Compound, Symmetry, Case, Method, Remark, Result, measured
CrMo₂O₆V, R3, -, HSE, doubtful, computed largest gap near EF 0.283 eV; computed energy gap between occupied and unoccupied states 0.283 eV; maximum local spin moment 2.445 μ_B, -
Cu₂O₄ScY, P-3m1, "O-site S (site 2 of 2), 1 in 16", M06-HF, -, computed largest gap near EF 10.13 eV; computed energy gap between occupied and unoccupied states 10.13 eV, -
As₃PSi₂Zn₂, C2, "P-site Ge, 1 in 4", mTASK, -, computed largest gap near EF 1.721 eV; computed energy gap between occupied and unoccupied states 0.000 eV, -
Sb₂Se₂Te, R3m, -, DD-RSH-CAM, -, computed largest gap near EF 0.599 eV; computed energy gap between occupied and unoccupied states 0.599 eV, -
Ba2Bi2O7, Imma, "Sb substituting for Bi (site 1 of 2), 1 in 8", DD-RSH-CAM, -, computed largest gap near EF 2.287 eV; computed energy gap between occupied and unoccupied states 2.287 eV, -
BaLa₂O₆Ru, R-3, "neutral La monovacancy, 40-atom cell", r2SCAN+rVV10, -, computed largest gap near EF 0.924 eV; computed energy gap between occupied and unoccupied states 0.000 eV, -
BaMgO₇Te₂, Ama2, "Te-site Bi (4-fold site), 1 in 12", HISS, doubtful: the cell isn't fully relaxed, computed largest gap near EF 3.072 eV; computed energy gap between occupied and unoccupied states 1.780 eV; total spin magnetic moment of the cell 1 μ_B; maximum local spin moment 0.169 μ_B, -
Cl₄Cs₂F₂Mn, I4/mmm, "neutral Mn monovacancy, 36-atom cell", DD-r2SCANH, doubtful: the cell's symmetry or starting geometry may have kept it from a lower structure, computed largest gap near EF 1.047 eV, -
NiAs-type MgTe, P63/mmc, "As substituting for Mg, 1 in 24", HSE, -, computed largest gap near EF 1.742 eV; computed energy gap between occupied and unoccupied states 0.000 eV, undoped MgTe (phase not stated): band gap = 3.49 eV
Pb₄S₂SeTe, Pm, -, DD-RSH-CAM, -, computed largest gap near EF 0.586 eV; computed energy gap between occupied and unoccupied states 0.586 eV, -
ZnWO4, P2/c, "As substituting for Zn, 1 in 4", GGA-PBEsol, -, computed largest gap near EF 2.125 eV; computed energy gap between occupied and unoccupied states 0.183 eV, -
Cl₆Hg₃Se₂Zr, P2₁/c, "neutral Hg monovacancy (site 1 of 2), 24-atom cell", rVV10, -, computed largest gap near EF 1.510 eV; computed energy gap between occupied and unoccupied states 0.548 eV, -
Sn2Ge7Si7, Pm, -, HISS, -, computed largest gap near EF 0.687 eV; computed energy gap between occupied and unoccupied states 0.687 eV, -
AlAsSSi, -, "Al-site In in a sheet, 1 in 12", HSE, -, computed largest gap near EF 2.524 eV; computed energy gap between occupied and unoccupied states 2.524 eV, -
In2Al4P3As3, P3m1, "Sb substituting for P (site 3 of 3), 1 in 12", HSE, -, computed largest gap near EF 1.577 eV; computed energy gap between occupied and unoccupied states 1.577 eV, -
Rb4PbBr6, R-3c, -, PBE0, -, computed largest gap near EF 5.537 eV; computed energy gap between occupied and unoccupied states 5.537 eV, -